[r2SCAN + transition-state theory] low-density a-InGaZnO4 (5.53 g/cm³) with interstitial H, 168-atom sample no. 7 (remark: a learned potential made the glass; the activation energy is too high, to judge by measurements): effective activation energy of defect diffusion, charge state +1, 100 to 400 °C = 1.12 eV, common logarithm of the pre-exponential diffusion constant D₀ in cm² s⁻¹, charge state +1, 100 to 400 °C = -1.2